an extra Rh atom in amorphous GeO2 (charge +3, Fermi level at mid-gap, mean over cells' lowest sites) was studied in PBEsol on r2SCAN geometries (remark: not checked against measurements; a learned potential made the glass), where its formation energy in the Rh-rich limit (bulk Rh reference) equals 4.16 eV and its solution energy referenced to the isolated Rh atom equals -2.51 eV.
Within harmonic transition-state theory on rev-vdW-DF2, the dissociation of adsorbed SiHI2 into adsorbed SiHI and I on the Co/Si-terminated CoSi2(110) surface (remark: this method missed its lab check on barriers) is found to have a log10 of the forward rate constant in s⁻¹ at 200 °C of 11.9, a log10 of the forward rate constant in s⁻¹ at 300 °C of 12.0, a log10 of the forward rate constant in s⁻¹ at 400 °C of 12.1 and a 300 °C reverse rate constant per site at unit coverages, log10(k/s⁻¹) of 9.7.
Within optB86b-vdW on r2SCAN geometries, Re replacing vanadium (Re_V) in vanadium(III) nitride (VN) (P-6m2) (Δμi ≤ 0 and vacancy E_f ≥ 0 as the only bounds on the rich limits, no limits from other compounds) (remark: not checked against measurements) is found to have a defect formation energy of dissolved Re, V-rich chemical potentials, bulk Re reference of 2.10 eV and a defect formation energy of dissolved Re, N-rich chemical potentials, bulk Re reference of -0.63 eV.
Within HSE06 on r2SCAN geometries, a Ga atom (neighbours O at 1.82, 1.86 and 1.87 Å; nearest metal Ga at 3.13 Å; 1.76 Å from the defect) with the most spin in its sphere at an O vacancy with one H 2.3 Å away (charge 0; as H on metal; the missing O was bonded to 3 Ga; the metals nearest to the vacant site are Ga at 1.8 Å, Ga at 2.0 Å, Ga at 2.2 Å, Ga at 3.1 Å and Zn at 3.4 Å) in amorphous Ga-Zn oxide (Ga:Zn = 5:1) (remark: a learned potential made the glass; this form is never the stable one in HSE06) is found to have a spin-up minus spin-down s-electron count in the atomic PAW sphere of 0.104 electrons, a p spin population ρp inside the atom's PAW sphere of 0.122 electrons and a d contribution to the atomic spin moment inside the PAW sphere of 0.008 electrons.
an N vacancy with added H near the interface of Al2O3 on GaN(0001) (4.1 Å into the GaN from interface 1, the Ga face, (0001), of GaN against Al2O3) was studied in HSE06 (remark: one site in one model; the passivant doesn't stay bonded at the defect; this method missed its lab check), where its ε(+2/0) − E_VBM, GaN equals 2.19 eV.
Al replacing Si (AlSi) in β-trisilicon tetranitride (P63/m) (uncharged, spin magnetic moment 1 μB) was studied in r²SCAN (remark: sensitive to a small gap between the defect's levels), where its Al–N bond-stretching stiffness for each of the 3 N atoms closest to Al equals 14.0 eV/Å² and its Al–N stretching force constant for the 4th nearest N atom equals 11.1 eV/Å².
Within rev-vdW-DF2, O out-diffusion at the Ru/Si-terminated CsCl-type RuSi(110) surface (most weakly bound atom of a 9.6 atoms/nm² O adlayer (7 per cell), the rest remaining adsorbed, from its most stable site at a depth of 2.15–4.3 Å to its most stable subsurface site within 2.15 Å of the surface) (remark: not checked against measurements; the layer reconstructs the surface, and other reconstructions may be lower; a whole plane shifted sideways, so it may depend on the slab's size; the saddle leads to a state with another adatom moved; not the effective barrier, as the route passes a lower minimum that would trap the atom) is found to have a transition-state energy relative to the initial state, excluding zero-point energy of 0.69 eV.
Within r2SCAN-D4/SMD//B3LYP-D4, the aqueous SiF3-Ge(GeH3)3 + F⁻ reaction (Si–Ge cleavage, SiGe cluster model) (explicit solvation by 3 further H2O, 1 mol dm⁻³ etchant, by an associative mechanism) (remark: this method missed its lab check; rough, as its top isn't a saddle; ωB97M-V's barriers for Ge and SiGe are far above those from measured etch rates) is found to have a free energy of activation ΔG_act (25 °C, max. rise from reactants or any prior minimum) of 30.5 kJ/mol and a log₁₀(k_TST/s⁻¹) per bond (25 °C, [etchant] = 1 M) of 7.5.
Within HSE06, Te replacing S (TeS) in wurtzite cadmium monosulfide (remark: a further charge may be stable) is found to have an only thermodynamically stable charge state of 0.00 e.
Within DD-r2SCAN, the Ga–F complex (GaMg–FO) in magnesium monoxide (MgO) (Fm-3m) (lowest-energy structure taken separately for each charge) (remark: not checked against measurements) is found to have a lowest eigenvalue of the elastic dipole tensor in charge state 0 (positive for lattice expansion) of 12.6 eV, a P2 (q = 0), elastic dipole tensor eigenvalue with P1 ≤ P2 ≤ P3 (positive for expansion) of 12.6 eV and a largest principal value of the elastic dipole tensor in charge state 0 (positive for lattice expansion) of 14.2 eV.
Within r²SCAN, diffusion of interstitial P in trinickel aluminide (Ni3Al) (Pm-3m) (P kick-out mechanism on the Ni sublattice, rate-limiting saddle for three-dimensional diffusion, 5 Ni and 2 Al around P, host Ni relaxed off-site) (remark: run without spin, though r2SCAN would give the crystal moments) is found to have a Bader charge on P of -0.68 e and a V_Bader(P) of 13.6 Å³.
Within r2SCAN+rVV10, the reaction Si-O + CH3OH → Si-OCH3 + H-O of one molecule with one Si-O bond in amorphous La2Si2O7 (at one 1.64 Å bond picked as typical, with the attacked Si bonded to 4 O, and the leaving O to 1 Si and 2 La at angles of 86° and 165° to the bond, in the product) (remark: a learned potential made the glass; other bonds change too; the molecule splits at another bond first) is found to have a Bader charge on the attacked Si atom of 3.21 e, a partial charge (Bader) on the leaving O of -1.31 e, a net Bader charge on the reacting molecule's O of -1.39 e and a transferred-H Bader charge of 0.61 e.
Within PBEsol on r2SCAN+rVV10 geometries, a free-standing (001) film of 6 cation layers cut from θ (C2/m) Al2O3 (indexed on a 11.8 × 2.9 × 5.6 Å cell, 2×1 cell, with 1 × (O replaced by 2 Cl) on each face per 34 Å² cell) (remark: not checked against measurements) is found to have a ΔE_rxn per O exchanged for 2 Cl (clean-slab reference, HCl consumed, H2O formed, negative if favored) of -1.837 eV.
Within optB86b-vdW on r2SCAN geometries, a Na interstitial defect (Na_i) in titanium(IV) carbide (TiC) (Fm-3m) (remark: not checked against measurements; it pushes an atom of C off its site) is found to have a Na defect formation energy (reference: elemental bulk Na) of 7.28 eV.
the joint HF–H3PO4 attack on the Si-O bond of Si(OH)2F-OH in water (3 more waters included explicitly, 1 mol dm⁻³ etchant with its components already associated, proceeds associatively) was studied in ωB97M-V/C-PCM//B3LYP-D4 (remark: this method missed its lab check), where its free energy of activation ΔG_act (25 °C, max. rise from reactants or any prior minimum) equals 52.3 kJ/mol and its log10 of the pseudo-first-order Eyring rate constant per bond in s⁻¹ at 25 °C and 1 mol/L preassociated etchant equals 3.6.
Within LDA + Kubo-Greenwood on PBEsol geometries, randomly placed Cl atoms on Si sites in TiSi2 (Fddd) (2.9 per 100 lattice sites, or 4% of the Si sites, atoms at rest, averaged over directions) (remark: the extrapolation to zero broadening is over 20% unsure) is found to have a ρ_res of 41.7 μΩ cm and a residual resistivity per unit defect concentration of 15 μΩ cm per % of sites.